MACE-MPA-0 (machine-learned potential) run on SrSiN₂ [P2₁/c], neutral vacant Sr site, pure-element reservoirs, 32-atom supercell finished: ΔEf = 4.28 eV
DFT (PBEsol) run on wurtzite InN [P63mc], (10-10) surface, 6.1 Å film finished: IP = 5.24 eV
PBE+D3(BJ) run on MoSSe [P6̄m2], neutral interstitial Se, calculated in a cell of 36 atoms finished: maximum host-atom displacement = 1.581 angstrom
DFT (PBEsol) run on beta-Si3N4 [P63/m], neutral N interstitial, 28-atom cell, N-rich (remark: doubtful: it includes the strain energy of another functional's geometry) finished: ΔEf = 4.79 eV
MS2 run on rutile rhodium(IV) oxide finished: average DOS within approximately ±0.4 eV of the Fermi level = 0.573 states/eV per atom
revPBE run on CsCl-type SiRu, (110)-oriented surface, film 10.3 angstroms in thickness finished: work function φ = 4.81 eV
DFT (PBEsol) run on elemental iron [Fm3̄m], (111)-oriented surface, film 7.9 angstroms in thickness (remark: doubtful) finished: average DOS within approximately ±0.2 eV of the Fermi level = 2.291 states/eV per atom
DFT-LDA run on BaCaMoWO8 [I-4] finished: conduction-band effective mass = 2.24 m_0
r2SCAN+D3(BJ) run on Al₂GaIn₂N₅ [R3m], neutral Al-on-In antisite defect (site 1 of 2), calculated in a cell of 30 atoms finished: calculated largest eigenvalue gap in the neighborhood of the Fermi level = 1.224 eV, calculated gap between the highest occupied and lowest unoccupied levels = 1.224 eV
DFT (PBEsol) run on Pt₅Pd₃Se₈ [P1] finished: mass density = 10.24 g/cc, mean NN distance = 2.429 angstrom, lattice parameter a = 6.714 angstrom, lattice parameter b = 6.718 angstrom, c-axis length = 6.924 angstrom, mean interatomic distance between palladium and its 4 nearest neighbouring atoms = 2.452 angstrom
DFT-LDA run on orthorhombic manganese monophosphide [Pnma], (001)-oriented surface, film 5.8 angstroms in thickness finished: average DOS within approximately ±0.2 eV of the Fermi level = 0.865 states/eV per atom, spin polarization ratio near the Fermi energy = -24.64 %, largest single-site spin moment (m_max) = 2.222 μ_B
PBE+D3(BJ) run on B₂S₂Te [P3̄m1], 2D sheet, N = 2 layers finished: calculated band gap = 0.00 eV
DFT (PBEsol) run on HfNbC2 [P-6m2], (11-20) surface, 9.6 Å film finished: work function φ = 3.76 eV
DFT (PBE) run on 1T-tantalum disulphide, 2D sheet, N = 5 layers finished: average DOS within approximately ±0.2 eV of the Fermi level = 0.476 states/eV per atom
PBE+D3(BJ) run on ordered WS₀.₅Se₁.₅ [P3m1], neutral interstitial S, calculated in a cell of 24 atoms finished: maximum host-atom displacement = 1.423 angstrom
DFT (PBE) run on ZnPbSSe [P6₃mc] finished: heat of formation = -0.54 eV/atom
PET-OMAD-S (machine-learned potential) run on R8 elemental silicon, (112̄0)-oriented surface, slab thickness 11.7 Å, H-passivated finished: surface energy referenced to the bulk and molecular H₂ = 0.167 J/m2
DFT (PBEsol) run on orthorhombic calcium dichloride [Pnnm], Sb atom occupying a Ca lattice site, doped with 12.5% antimony finished: total spin magnetic moment of the cell = 1 μ_B, largest single-site spin moment (m_max) = 0.365 μ_B
DFT (PBE) run on ordered Ga₀.₇₅Al₀.₂₅As [Cm], (010)-oriented surface, film 8.2 angstroms in thickness finished: IP = 5.08 eV
HSE06@PBE run on ordered Ge₀.₅Si₀.₅O₂ [Cc], (010)-oriented surface, film 8.9 angstroms in thickness finished: calculated band gap = 5.92 eV
DFT (PBEsol) run on Ru₂TaTi [P4/mmm], (110)-oriented surface, film 6.5 angstroms in thickness finished: work function φ = 4.64 eV
DFT (PBEsol) run on GaTlTeSe [Ima2] finished: mass density = 7.252 g/cc, mean NN distance = 2.704 angstrom, lattice parameter a = 6.553 angstrom, lattice parameter b = 8.214 angstrom, c-axis length = 8.179 angstrom, mean interatomic distance between tellurium and its 2 nearest neighbouring atoms = 2.646 angstrom
DFT (PBEsol) run on GaInSc₃N₅ [Cm], Zr atom occupying a Sc lattice site (site 3 of 3), substituted fraction x = 1/9 finished: energy of substitution = 0.39 eV
SevenNet-0 (machine-learned potential) run on WTiGe₂Si₂ [F222] (remark: without LO-TO splitting) finished: highest Γ-point phonon frequency = 299 cm^-1